trigonal ZrS$_{2}$ (P-3m1, #164) | r²SCAN+rVV10 | exfoliation energy: 17.8 meV/Å² | exfoliation energy: 69 meV/atom | layer ionisation energy: 6.79 eV | layer electron affinity: 5.27 eV
rhombohedral PuIBrF (R3m, #160) | r²SCAN+rVV10 | exfoliation energy: 13.0 meV/Å² | exfoliation energy: 49 meV/atom | layer step in vacuum level: 0.04 eV
monoclinic Nb$_{4}$PtCo$_{2}$Se$_{12}$ (C2/m, #12) | r²SCAN+rVV10 | exfoliation energy: 22.3 meV/Å² | exfoliation energy: 73 meV/atom | layer work function: 5.34 eV | layer thickness between outermost nuclei: 5.22 Å | layer spacing in the crystal: 6.55 Å
AuBi3 (P21/m) | r²SCAN+rVV10 | exfoliation energy: 44.7 meV/Å² | exfoliation energy: 218 meV/atom | exfoliation energy without relaxing the layer: 56.2 meV/Å² | layer states at Fermi level: 0.47 per eV per atom | layer work function: 3.68 eV
Sr6RhPd (Amm2) | r²SCAN+rVV10 | exfoliation energy: 48.8 meV/Å² | exfoliation energy: 265 meV/atom | layer states at Fermi level: 0.55 per eV per atom | layer work function: 2.81 eV | layer thickness between outermost nuclei: 4.48 Å
orthorhombic PdLi$_{2}$Br$_{5}$ (Cmcm, #63) | r²SCAN+rVV10 | exfoliation energy: 13.2 meV/Å² | exfoliation energy: 53 meV/atom | layer states at Fermi level: 0.08 per eV per atom | layer work function: 6.27 eV | layer thickness between outermost nuclei: 5.05 Å
monoclinic SnCd$_{2}$Br$_{6}$ (C2/m, #12) | r²SCAN+rVV10 | exfoliation energy: 11.7 meV/Å² | exfoliation energy: 57 meV/atom | exfoliation energy from a better stacking: 12.1 meV/Å²
rhombohedral CaSr$_{3}$I$_{8}$ (R-3m, #166) | r²SCAN+rVV10 | exfoliation energy: 9.3 meV/Å² | exfoliation energy: 59 meV/atom | layer ionisation energy: 7.16 eV | layer electron affinity: 2.66 eV
rhombohedral GaRhSr$_{2}$ (R3m, #160) | r²SCAN+rVV10 | exfoliation energy: 44.4 meV/Å² | exfoliation energy: 176 meV/atom | layer states at Fermi level: 0.57 per eV per atom | layer work function: 2.85 eV | layer thickness between outermost nuclei: 3.99 Å
rhombohedral UIClF (R3m, #160) | r²SCAN+rVV10 | exfoliation energy: 12.5 meV/Å² | exfoliation energy: 48 meV/atom | layer step in vacuum level: 0.13 eV
tetragonal CoFeCa$_{2}$B$_{2}$ (P-4m2, #115) | r²SCAN+rVV10 | exfoliation energy: 76.1 meV/Å² | exfoliation energy: 165 meV/atom | layer states at Fermi level: 0.37 per eV per atom | layer work function: 3.21 eV | layer net moment: 1.57 μB per formula unit
monoclinic NbKOBr$_{4}$ (C2, #5) | r²SCAN+rVV10 | exfoliation energy: 13.8 meV/Å² | exfoliation energy: 60 meV/atom | layer ionisation energy: 7.40 eV | layer electron affinity: 5.37 eV
trigonal Nb$_{3}$SeI$_{3}$Br$_{3}$Cl (P3m1, #156) | r²SCAN+rVV10 | exfoliation energy: 16.1 meV/Å² | exfoliation energy: 68 meV/atom | layer step in vacuum level: 0.31 eV
orthorhombic TiS$_{5}$ (Cmcm, #63) | r²SCAN+rVV10 | exfoliation energy: 18.5 meV/Å² | exfoliation energy: 58 meV/atom | layer work function: 5.22 eV | layer thickness between outermost nuclei: 4.77 Å | layer spacing in the crystal: 6.41 Å
CaCl2·2H2O (Pbcn) | r²SCAN+rVV10 | exfoliation energy: 20.8 meV/Å² | exfoliation energy: 49 meV/atom | exfoliation energy without relaxing the layer: 28.3 meV/Å² | layer ionisation energy: 8.21 eV
RbUOBr4 (C2/m) | r²SCAN+rVV10 | exfoliation energy: 12.5 meV/Å² | exfoliation energy: 60 meV/atom | layer ionisation energy: 6.97 eV